DFT results

r²SCAN predicts that Ge7 Si25 (space group P1) has a magnetization M of 0.0 μB per atom.
r²SCAN with independent particles and HSE06's gap, at 589 nm predicts that Ge2 O6 Zr1 (space group Pbcn) has a birefringence Δn at 589 nm for a photon energy below the direct gap of 0.050 and a sub-direct-gap refractive index n(589 nm) of 2.06.